Simulation summary

[PET-OMat-S (machine-learned potential)] Ti2Fe4PbC (space group R-3m): volume = 13.0 Å³ per atom